Compound	Space group	System	Functional	Bulk modulus B0 [GPa]
Y4Ir7Ga6	Im-3m	no spin	r²SCAN	157
Ti2AlTlO6	Immm	-	r2SCAN+rVV10	88
ZnMgGe	P4/nmm	-	PBE	59
Be5Co	F-43m	-	r²SCAN	154
InCoTh	Pnma	spin polarization neglected	r²SCAN	101
Li2Si3C3	P3m1	-	r²SCAN	66
NbSc2B6	P6/mmm	-	r²SCAN	231
LiMoO2	P21/m	-	r²SCAN	162